At the r2SCAN+U+rVV10 level, TlWOCl4 (C2/m) shows a mean Bader basin volume (Tl) of 28.3 Å³, a mean Bader basin volume (W) of 11.0 Å³, a mean Bader basin volume (O) of 13.4 Å³ and a mean Bader basin volume (Cl) of 27.6 Å³.
According to r2SCAN+rVV10, Na2CeSnSe4 (P2/m) has a magnetic moment of 0.1 μB/atom.
According to r2SCAN, Mg2NbPt9 (P4/mmm) has an elastic constant (C11) of 327 GPa, an elastic constant (C12) of 173 GPa, an elastic constant (C13) of 175 GPa, an elastic constant (C33) of 317 GPa, an elastic constant (C44) of 120 GPa and an elastic constant (C66) of 121 GPa.
At the r2SCAN level, Th5Pa3N8 (R-3m) shows a volume of 16 Å³/atom.